ωB97M-V with measured sublimation enthalpies predicts that the reaction Rh(acac)(cod)(g) + 24 H2O(g) → Rh(s) + 13 CO2(g) + 67/2 H2(g) (acac: acetylacetonate, cod: 1,5-cyclooctadiene) (remark: this method missed its lab check) has a reaction enthalpy at 298 K of 10.51 eV. ωB97M(2) with measured sublimation enthalpies gives the reaction MoO2(acac)2(g) + Zn(C2H5)2(g) → Mo(s) + Zn(g) + CHCCCH(g) + 2 C2H4(g) + 6 CO(g) + 7 H2(g) (acac: acetylacetonate) (remark: the same calculation in ωB97M-V missed its lab check) a reaction enthalpy at 298 K of 13.30 eV. ωB97M(2) with measured sublimation enthalpies predicts that the reaction RuCp2(g) + CH3OH(g) → Ru(s) + 2 CpH(g) + HCHO(g) (remark: the same calculation in ωB97M-V missed its lab check) has a reaction enthalpy at 298 K of 1.85 eV. CCSD(T) with measured sublimation enthalpies and rev-vdW-DF2's formation energy of the solid predicts that the reaction TiF4(g) + 3/2 Si2Cl6(g) + 9/2 H2(g) → TiSi2(s) + SiF4(g) + 9 HCl(g) has a reaction enthalpy at 298 K of 4.22 eV. CCSD(T) with measured sublimation enthalpies and rev-vdW-DF2's formation energy of the solid gives the reaction TiCpCl3(g) + 5/2 [AlI3]2(g) + 15/2 H2(g) → Al3Ti(s) + AlCp(g) + AlCl3(g) + 15 HI(g) a reaction enthalpy at 298 K of 17.42 eV. ωB97M-V with measured sublimation enthalpies predicts that the reaction IrF6(g) + 3 HCOOH(g) → Ir(s) + 3 CO2(g) + 6 HF(g) (remark: this method missed its lab check) has a reaction enthalpy at 298 K of -7.71 eV. CCSD(T) with measured sublimation enthalpies and rev-vdW-DF2's formation energy of the solid predicts that MoF₅(g) + 13/4 SiH₃N(CH₃)₂(g) → MoSi₂(s) + 5/4 SiF₄(g) + 13/4 CH₃NCH₂(g) + 13/2 H₂(g) has a reaction enthalpy at 298 K of -5.51 eV. ωB97M(2) with measured sublimation enthalpies and rev-vdW-DF2's formation energy of the solid predicts that the reaction 3 Mo(PF3)6(g) + SiCl4(g) + 2 H2(g) → Mo3Si(s) + 18 PF3(g) + 4 HCl(g) (remark: the same calculation in ωB97M-V missed its lab check) has a reaction enthalpy at 298 K of 10.74 eV.